At the PBE+D3 level, γ-germanium nitride in #227 (+2% uniaxial strain along [110], other dimensions held) shows a calculated E_g^dir of 1.529 eV.
At the HSE06@PBE level, hawleyite (cadmium sulfide) (+2% uniaxial strain along [001], other dimensions held) shows a calculated E_g^dir of 1.954 eV. When unstrained CdS (sphalerite, F-43m) is measured, the band gap is 2.42 eV (298 K).